First-principles data

GaP with 10^18.95 zinc dopant atoms per cubic centimetre, synthesized at 1000 °C with the anion share set to 0.45 / r²SCAN (remark: in holes, at the solubility limit) / base-10 logarithm of the doping limit per cm³: 20.30
TlBiO3 (R3c) / HSE / computed band gap: 2.70 eV
NaBH3 (No. 12) / PBE0 / total magnetic moment per atom: 0.00 μB per atom
BaBe3O4(0001) slab (No. 190), alternate slab termination / r²SCAN+rVV10 / E_surf: 1.32 J m-2